We ran HISS on the (001) surface plane of TlAt (Fm-3m) (10.5 Å slab) and found that its calculated minimum direct band gap is 2.689 eV. When the (010) surface plane of CsLiCd3O4 (Cm) (3.7 Å slab) is calculated with HSE, the calculated minimum direct band gap is 2.630 eV.